compound  symmetry  system  theory  remark  result
Ta2O5  Pmmn  (001)-plane biaxial strain: +1.5%  PBEsol  -  lowest optical phonon at the zone centre (negative if imaginary) -59.97 cm⁻¹
InBNP  P3m1  (0001)-plane biaxial strain: -2.4%, cell clamped out of plane  PET-MAD-S 1.6+D3(BJ) (machine-learned potential)  -  lowest optical phonon at the zone centre (negative if imaginary) 131.1 cm⁻¹
Rb2NiTe2  Immm  +2% uniaxial strain along [010], other dimensions held  PBE  -  lowest optical phonon at the zone centre (negative if imaginary) 36.59 cm⁻¹
Al2NP  R3m  -0.75% biaxial strain in the (0001) plane  revPBE  -  lowest optical phonon at the zone centre (negative if imaginary) 151.3 cm⁻¹
Mo3SnS4Se4  Pmm2  -  GFN1-xTB (tight binding)  doubtful: it relaxed to a cell whose proportions differ from the given one's by over 8%  lowest optical phonon at the zone centre (negative if imaginary) 12.68 cm⁻¹
BaCd2P2  P-3m1  -2.4% biaxial strain in the (0001) plane  PBE  -  lowest optical phonon at the zone centre (negative if imaginary) 67.50 cm⁻¹
TaNbP2  Imm2  (001)-plane biaxial strain: +1%  PET-OMAD-S (machine-learned potential)  -  lowest optical phonon at the zone centre (negative if imaginary) 149.6 cm⁻¹
Sc2AlN3  P-3m1  -  PBE  -  lowest optical phonon at the zone centre (negative if imaginary) 176.9 cm⁻¹; mean electronic relative permittivity 9.289
AgCrS2  R3m  -  PBEsol  -  lowest optical phonon at the zone centre (negative if imaginary) 43.30 cm⁻¹
SiGe  P-3m1  -4.5% uniaxial strain along [0001], other dimensions held  PBEsol  -  lowest optical phonon at the zone centre (negative if imaginary) 50.26 cm⁻¹
TiTa2Al9  Fmmm  (001)-plane biaxial strain: +1.5%, cell clamped out of plane  PBEsol  -  lowest optical phonon at the zone centre (negative if imaginary) 96.05 cm⁻¹
KNaCr2F8  Immm  -  PET-OMat-S (machine-learned potential)  -  lowest optical phonon at the zone centre (negative if imaginary) 91.90 cm⁻¹
Si2CGe  Pmm2  -  PET-OMAD-S (machine-learned potential)  -  lowest optical phonon at the zone centre (negative if imaginary) 161.8 cm⁻¹
Sr2FeNiO6  Fm-3m  -  PET-OMat-S (machine-learned potential)  -  lowest optical phonon at the zone centre (negative if imaginary) 47.37 cm⁻¹
BN  P-6m2  +1.5% shear strain between [1-100] and [0001]  rev-vdW-DF2  doubtful: differences from other cells or methods may come from unequal k-meshes, smearings or other settings  lowest optical phonon at the zone centre (negative if imaginary) 49.70 cm⁻¹
RuIr  P-6m2  -  SevenNet-l3i5 (machine-learned potential)  -  lowest optical phonon at the zone centre (negative if imaginary) 132.2 cm⁻¹